Simulation summary

aluminum nitride (AlN), S–Ge defect pair (S_N–Ge_Al), most favourable atomic arrangement for each defect charge
functional: r2SCAN meta-GGA
remark: not checked against measurements
algebraically smallest eigenvalue of Pij, the elastic dipole tensor, in the 0 charge state (positive if the crystal expands): 20.3 eV
intermediate eigenvalue of the elastic dipole tensor in charge state 0 (positive for lattice expansion): 22.3 eV
elastic dipole tensor, max. principal value (q = 0, > 0 for expansion): 27.0 eV

In-Ga-Zn oxide (amorphous, 3:2:1 metal atomic ratio), O atom (bonded to 2 In and 1 Ga; 3.13 Å from the defect) at an O vacancy (charge 0; the missing O was bonded to 2 In and 1 Ga; nearest metals In at 1.5 Å, In at 1.8 Å, Ga at 2.2 Å, In at 3.6 Å and Ga at 3.7 Å)
functional: HSE06 on r2SCAN geometries
remark: such values missed their lab check; a learned potential made the glass; the structure isn't a minimum in HSE06
¹⁷O QCC (C_Q): 5.65 MHz

Mo2C (Pbcn), O migration by the interstitial mechanism
functional: r2SCAN+rVV10 on rescaled r2SCAN geometries
remark: not checked against measurements; the lowest interstitial has a host atom off its site, which may take a high barrier to reach; in the undisturbed crystal it would dissolve less, bind to vacancies more strongly and perhaps move faster; reaching this path from the most stable site may cost more
Em (3D diffusion, without ZPE): 2.05 eV
energy barrier to diffusion in 3D with zero-point vibrational energy from r2SCAN: 2.01 eV

V2AlC (P63/mmc), Cl trapped at a vacancy of V, Cl next to 3 V, one Al atom moved from its own site to a site of V, including the vacancy's formation, Cl taken from Cl2 gas, removed V referred to the pure element
functional: r2SCAN+rVV10 on rescaled r2SCAN geometries
remark: not checked against measurements
energy of solution ΔE_sol (ZPE not included): 3.33 eV
ZPE-corrected solution energy (ZPE from r2SCAN): 3.37 eV